First-principles data

Formula, Case, Method, Remark, Result
0.25 ML O(hcp)/Ru(0001) in the (2×2) phase, "reaction SiMe3(NMe2) → SiMe3* + NMe2* (SiMe3(NMe2) = (dimethylamino)trimethylsilane), 1.01 nm² cell", optB88-vdW//r2SCAN+rVV10, not checked against measurements, "ΔE_rxn (separated reactants → adsorbed products, surface annealed) -1.94 eV"
elementary step AlH3Cl* + * → AlH2Cl* + H* on Mo(110), -, optB88-vdW//rev-vdW-DF2, this method puts whole depositions too far uphill; a bond is so stretched that an adsorbate may be little more than its pieces, ΔEr (each adsorbed species calculated separately) -0.53 eV
"methyl-terminated amorphous SiO2 with residual OH (2.8 Si-CH3 and 1.4 OH per nm²), a model of SiOCH", "reaction Si(nBu)(OH)3 → C4H11O3Si* + H* (by O-H scission, opening one of the surface's Si-O bonds; Si(nBu)(OH)3 = butyltrihydroxysilane), 1.45 nm² cell", optB88-vdW//r2SCAN+rVV10, not checked against measurements; one patch of a glass that a learned potential made; the slab may have a lower form, "reaction energy with the products still adsorbed, referenced to the separated reactants -1.55 eV"
breakdown of CCH2CH2CCCHCHC already adsorbed on iridium (111) into CCH2CH2C* and CCHCHC*, -, RPBE//rev-vdW-DF2, not checked against measurements, ΔEr (each adsorbed species calculated separately) -0.23 eV
surface reaction of acac ligands with adsorbed N2H4 to adsorbed Hacac and NH2NH on Cu(111), "Hacac: acetylacetone (enol), acac: acetylacetonate", RPBE//rev-vdW-DF2, not checked against measurements, ΔEr (each adsorbed species calculated separately) -0.01 eV
β-Si3N4(0001) with 6.0 OH and 6.0 NH per nm², "reaction O-H* + RuCpEt(CO)2 → O-Ru(C5H5)(CO)2* + C2H6 (RuCpEt(CO)2 = dicarbonyl(cyclopentadienyl)(ethyl)ruthenium), 1.50 nm² cell", HSE06-D3(BJ)//r2SCAN+rVV10, not checked against measurements; the slab has a lower form, "reaction energy with the products still adsorbed, referenced to the separated reactants -1.15 eV; ΔEr for non-interacting reactants going to non-interacting products -0.86 eV; energy of desorption of the volatile product 0.29 eV"
the reaction iPr-dad* → CH3CH(CH3)NCHCHNC(CH3)CH3* + H* on Ni/Si-terminated NiSi(111), "iPr-dad: 1,4-diisopropyl-1,4-diazabutadiene", optB88-vdW//rev-vdW-DF2, not checked against measurements; the surface itself rearranges, ΔEr (each adsorbed species calculated separately) 0.22 eV
reaction CO* → C* + O* on Si-terminated hexagonal MoSi2(10-11), -, rev-vdW-DF2, not checked against measurements, ΔEr (each adsorbed species calculated separately) -0.80 eV
Rh(111) with 1.0 Br/nm² on the terrace, "etch step *RhBr + *Br → RhBr2(g) (the Rh is an adatom, and takes Br from the terrace), 0.99 nm² cell", r2SCAN+rVV10, not checked against measurements; r2SCAN+rVV10's magnetism here may be an artefact; the open-shell product is less sure, net reaction energy after product desorption 4.80 eV; E_des(product) 5.01 eV
clean cobalt (0001) surface, "reaction MoCl5 → MoCl4* + Cl* at a full inhibitor layer of (dimethylamino)trimethylsilane (bound by SiMe3(NMe2) → SiC5H14N* + ½ H2; 2.0 per nm²), 1.47 nm² cell", rev-vdW-DF2//r2SCAN+rVV10, "not checked against measurements; the inhibitors move aside, over an unknown barrier", "reaction energy with the products still adsorbed, referenced to the separated reactants -3.72 eV"
the reaction HCO* → CH* + O* on N/Ti-terminated TiN(100), -, rev-vdW-DF2, not checked against measurements, ΔEr (each adsorbed species calculated separately) 0.01 eV